According to DFT-r2SCAN, CoMo(112) surface in Cmme, orthorhombic has a vacuum work function of 4.62 eV.
According to r²SCAN+rVV10, AlHf6P2 in P2_1/c, monoclinic has a mean atomic volume of 18.2 Å³ per atom.
At the DFT-r2SCAN level, ilmenite sodium metaantimonate(0001) surface shows a valence band maximum below the vacuum level of 5.64 eV.
At the DFT-r2SCAN level, Mo3GaN5 in Cm, monoclinic shows a mean atomic volume of 10.4 Å³ per atom.
According to r²SCAN+rVV10, Sn3Pb5TiCs12S4 in P1, triclinic has a compression modulus of 13 GPa.
At the DFT-r2SCAN level, the (010) surface of Ba2SrIrO6 in C2/m (remark: perhaps lowered by a distortion) shows a surface formation energy of 0.97 J m⁻².
According to DFT-r2SCAN, CuLu3O5 in R-3, rhombohedral has a mean atomic volume of 13.5 Å³ per atom.
According to DFT-r2SCAN, the (110) surface of Pt2Ga3Si in Pn-3m has a surface formation energy of 1.16 J m⁻².